1. BaCu2S2 (space group I41/amd): r2SCAN + spin-orbit coupling SOC-induced valence-band spin splitting 0.00 meV, spin-splitting coefficient αVB 0.00 eV Å, energy separation of the spin-split conduction bands 0.00 meV, spin-splitting parameter α of the conduction band 0.00 eV Å
2. CuCs2Cl7 (space group I4/mmm, #139): r2SCAN + spin-orbit coupling SOC-induced valence-band spin splitting 0.00 meV, spin-splitting coefficient αVB 0.00 eV Å, energy separation of the spin-split conduction bands 0.00 meV, spin-splitting parameter α of the conduction band 0.00 eV Å